| Crystal | Case | Functional | Remark | Maximum cross-section σ_max of the 1st of 3 O K-edge absorption peaks [Mb] | σ_abs at O K-edge peak 2 of 3 [Mb] | Maximum cross-section of the 3rd of 3 peaks in the O K-edge absorption spectrum [Mb] |
|---|---|---|---|---|---|---|
| low-density a-InGaZnO₄ model with ρ = 5.53 g·cm⁻³ | O atom (neighbours Ga at 1.81 Å (which has 4 O), Zn at 1.99 Å (4 O), In at 2.06 Å (4 O); 1.8 Å from the defect) at an O vacancy (charge +2; the missing O was bonded to 3 In and 1 Ga; nearest metals Ga at 2.1 Å, In at 2.4 Å, In at 2.4 Å, In at 2.6 Å and In at 3.1 Å), broadening width 1 eV, energies corrected to reproduce the experimental peak in ZnO | r2SCAN with a full core hole | not checked against measurements; a learned potential made the glass | 0.68 | 1.14 | 0.46 |